Formula & Space group & Theory & Mean Bader basin volume (Ag) [Å³] & Mean Bader basin volume (Te) [Å³] & Mean Bader basin volume (Se) [Å³] \\
\hline
Ag4Te2Se & C2/m & r²SCAN & 20.2 & 31.3 & 25.9 \\